Computed values

When F on O's site next to a vacancy of O in wurtzite BeO (space group P63mc) (in its lowest form at each charge) is calculated with HSE06 (remark: its two charges lie on unlike sites or axes; a charge isn't stable at this strain; not checked against measurements), the transition level above the valence band top at -2% biaxial strain in the (001) plane (+1/0) is 7.262 eV. We ran HSE06 on a nearest-neighbor N<sub>O</sub>–Mg<sub>Al</sub> pair in θ-Al<sub>2</sub>O<sub>3</sub> (space group C2/m) (lowest-energy configuration for each charge state) (remark: the supercell may bias an open shell's anisotropy; its two charges lie on unlike sites or axes; a charge isn't stable at this strain; not checked against measurements) and found that its transition level above the valence band top at -2% biaxial strain in the (001) plane (+1/0) is 1.965 eV. We ran HSE06 on a nearest-neighbor V<sub>O</sub>–Zn<sub>Sn</sub> pair in rutile SnO<sub>2</sub> (space group P4<sub>2</sub>/mnm) (lowest-energy configuration for each charge state) (remark: the supercell may bias an open shell's anisotropy; a charge isn't stable at this strain; not checked against measurements) and found that its transition level above the valence band top at -2% biaxial strain in the (001) plane (+2/+1) is 0.661 eV. We ran HSE06 on a nearest-neighbor Sc<sub>Si</sub>–O<sub>C</sub> pair in 4H-SiC (space group P6<sub>3</sub>mc) (lowest-energy configuration for each charge state) (remark: a charge isn't stable at this strain; not checked against measurements) and found that its transition level above the valence band top at -2% biaxial strain in the (001) plane (+1/0) is 2.510 eV.